crystal	symmetry	case	method	remark	result
zincblende aluminum arsenide	-	(110) facet, d_slab = 10.1 Å	GGA-PBEsol	doubtful: it includes the strain energy of another functional's geometry	surface formation energy 0.80 J m-2
CoRhAl	P3m1	(11-20) facet, d_slab = 6.7 Å	AM05	-	work function φ 4.08 eV
Al5InAs2P4	P1	-	MACE-MPA-0+D3(BJ) (machine-learned potential)	-	VRH shear modulus G 39.62 GPa; Young's modulus E in the Hill approximation 104.2 GPa; highest Γ-point phonon frequency of the simulation cell 435.8 cm^-1; enthalpy of mixing ΔH_mix from the Cm end members Al5InP6 and Al5InAs6 -1.675 meV/atom
SnGeO4	Cmmm	neutral missing Sn atom (v_Sn), 24-atom supercell	GGA-PBE	-	average outward displacement of the defect's nearest neighbors 0.059 Å; maximum atomic displacement in the host lattice 0.159 Å